Computed values

crystal, space group, case, theory, remark, result
BaPt₂Zn₂(100) surface, "I4/mmm, No. 139", 10.8-Å-thick slab, MACE-MPA-0 (machine-learned potential), -, surface formation energy 0.8 J/m²
Cd₆S₅Se, "P2/m, No. 10", -, HSE06, -, calculated largest Eg near the Fermi energy 0.844 eV; calculated HOMO-LUMO gap 0.844 eV
Au₂CuSn₃, "P2₁/m, No. 11", "Pt substituting for Cu, 1 of 4 replaced", optPBE-vdW, -, "near-Fermi-level density of states (DOS, window half-width ≈ 0.4 eV) 0.350 states/eV per atom"
W2N3, Cm, "neutral W interstitial, 30-atom cell", HSE06, "doubtful: the average over energy may be far from the value at the Fermi level itself, and can even change the other way", "near-Fermi-level density of states (DOS, window half-width ≈ 0.4 eV) 0.078 states/eV per atom"
ordered In₀.₁₂₅Ga₀.₈₇₅Te₀.₃₇₅Se₀.₆₂₅, "P3m1, No. 156", "P substituting for Se (site 3 of 5), 1 of 15 replaced", HSE06+D3(BJ), doubtful: it includes the strain energy of another functional's geometry, substitution energy E_sub 1.6 eV
Ti₆NO(10-11) surface, "P-31c, No. 163", 8.0-Å-thick slab, r2SCAN, -, workfunction 3.2 eV
SnI₂O₆F₂, -, "Cl substituting for O (site 1 of 3) in a sheet, 1 of 18 replaced", r2SCAN, -, M_tot per cell 1 Bohr magnetons; highest spin magnetic moment among all atomic sites 0.154 Bohr magnetons
BaMg2MnSe4, Cmcm, -, PBEsol, doubtful: it relaxed to a cell whose proportions differ from the given one's by over 8%, calculated largest Eg near the Fermi energy 0.884 eV; calculated HOMO-LUMO gap 0.884 eV